Calculated properties

[r²SCAN] CaTiO3 in R-3c: ab-plane hole mass = 2.3 m₀, hole mass parallel to the c-axis = 2.8 m₀
[r²SCAN] Li2Be2S3 in C2/c: hole effective mass mh* at 3° from [001] = 0.44 m₀, hole mass along the b-axis = 1.8 m₀, hole effective mass at 3° from the normal to the bc plane = 2.9 m₀